Task: estimate the PBEsol result for Y2Ba2Te3SeH2 [Fmmm].
Answer: electron effective mass m* 0.38 m0

Task: estimate the r2SCAN result for the (11-20) face of CuAgSr [P-6m2] (11.2-Å-thick slab).
Answer: workfunction 3.08 eV

Task: estimate the GW (G0W0@r2SCAN) result for S substituting for Cl in Cs2TiF4Cl2 [C2/m] (1 in 8) (remark: doubtful).
Answer: calculated largest energy gap near the Fermi level 3.759 eV

Task: estimate the CAM-B3LYP result for Hf_In in AlInZnTe4 [I-4] (site fraction 1/5) (remark: doubtful).
Answer: calculated largest energy gap near the Fermi level 3.185 eV and calculated electronic gap between occupied and empty levels 3.185 eV

Task: estimate the v2-sregTM result for the (001) face of ZnRh2 [I4/mmm] (16.4-Å-thick slab).
Answer: workfunction 5.17 eV

Task: estimate the PBEsol result for the (100) face of Ga2MgGeN4 [I-42m] (6.9-Å-thick slab).
Answer: workfunction 5.87 eV

Q: What does PBEsol give for GaAgSTe [Cc]?
A: The mean atomic volume is 25.0 Å^3/atom.

Q: What does PBEsol give for PtCo2Fe6 [Immm]?
A: The mass density is 10.23 g/cm³, the ⟨dNN⟩ is 2.412 Å, the lattice constant a is 2.844 Å, the cell parameter along the b axis is 8.542 Å, the c-axis length is 8.661 Å and the average distance d_avg from Co to the 12 nearest atoms is 2.588 Å.

Q: What does optB88-vdW give for La4Mg3 [Cmmm]?
A: The DOS within ~0.4 eV of EF is 1.493 states/eV per atom.

Q: What does PBEsol give for AgBaSbSe3 [P2_1/m]?
A: The Debye temperature (elastic) is 203.2 K.

Task: estimate the r2SCAN result for the (001) face of orthorhombic yttrium indium oxide (5.5-Å-thick slab).
Answer: EA 3.65 eV

Q: What does HSE06 give for neutral He_i in Pd13Pt3 [Amm2] (supercell of 32 atoms)?
A: The DOS within ~0.4 eV of EF is 1.159 states/eV per atom.

Task: estimate the PBEsol result for the (001) surface of Zr2VMnGe2 [P-4m2] (14.1 Å film).
Answer: calculated VBM–CBM gap 0.00 eV

Task: estimate the rev-vdW-DF2 result for Ba3Mg4Zn4 [I-42m].
Answer: DOS within ~0.4 eV of EF 0.808 states/eV per atom

Task: estimate the PBEsol result for a film with its surfaces parallel to the (111) planes of Ga6FeY2 (thickness: approx. 15 Å, indexing: ordered cell, substitution: Zn for outermost Ga).
Answer: net magnetic moment μ 0.21 μ_B/atom

Q: What does PET-OMat-S (machine-learned potential) give for MgCd2Ga [Cmcm]?
A: The mean atomic volume is 21.3 Å^3/atom.